Simulation summary

Calculations on the reaction Pd(acac)* + Cl* → Pd vacancy + PdCl(acac)(g) at a top Pd atom (originally bonded to 4 Cl) on (110) facet of α-PdCl2 (1.55 nm² cell) with rev-vdW-DF2//r2SCAN+rVV10 (remark: not checked against measurements; a state may be metastable) yield a desorption energy of the etch product of 3.09 eV.
Calculations on interstitial H in a stack of monoclinic HfO2(010) between Mo(110) electrodes with 5.6 more O per nm² (1.6 Å from the electrode's outer plane at interface 1, 9.4×10¹³ per cm²) with DFT (r2SCAN) (remark: one site in one model; not checked against measurements) yield a formation energy at the electrode's Fermi level (against H2 molecules) of -0.61 eV.
Calculations on N adatom on bare TiN(111), Ti-terminated with r2SCAN+rVV10 (remark: this method missed its lab check on barriers; the program warned about an electronic state; the slab's magnetism may be an artefact) yield a hopping diffusion barrier in the easiest direction of 0.835 eV.
With r2SCAN+rVV10//rev-vdW-DF2, we obtain for the surface reaction HCHO* → CH2* + O* on the Si-terminated IrSi(011) surface (axes b < a < c) (remark: the same calculation in rev-vdW-DF2 missed its lab check) an activation barrier from the adsorbed reactant of 1.35 eV and an energy of the transition state relative to the gas-phase reactant of -0.82 eV.